When Si–Cl bond scission in SiCl* to give Si* and Cl* on Co/Si-terminated CoSi<sub>2</sub>(110) is calculated with harmonic transition-state theory on optB88-vdW//rev-vdW-DF2 (remark: the same calculation in rev-vdW-DF2 missed its lab check on barriers), the log10 k<sub>f</sub>(200 °C) in s⁻¹ is 3.8, the log10 k<sub>f</sub>(300 °C) in s⁻¹ is 5.4, the log10 k<sub>f</sub>(400 °C) in s⁻¹ is 6.5 and the log10 of the reverse rate constant in s⁻¹ at 300 °C, per site at unit coverages is 8.4.
We ran HISS on Al on Hf's site next to Al on Hf's site in monoclinic HfO2 [P21/c] (net spin 2 μB at charge +2 and 1 μB at charge +1) (remark: the same atoms are lower as another defect; the host itself traps this carrier about as well; this method missed its lab check) and found that its double donor level (2+/+) above E<sub>v</sub> is 0.92 eV and its double donor level (2+/+) below E<sub>c</sub> is 5.65 eV.